DFT results

- C2H18CoN2O12S2 [No. 2]: r2SCAN+U+rVV10 other spins edge below the valence band top 0.48 eV, other spins edge above the conduction band bottom 1.35 eV
- AgPbPuCl6 [No. 102]: r2SCAN+U other spins edge below the valence band top 0.40 eV, other spins edge above the conduction band bottom 1.59 eV
- (O2)PbF5 [P-1]: r2SCAN+rVV10 other spins edge below the valence band top 0.47 eV, other spins edge above the conduction band bottom 0.58 eV
- Co3Mn5O16 [No. 8]: r2SCAN+U other spins edge below the valence band top 0.17 eV, other spins edge above the conduction band bottom 0.05 eV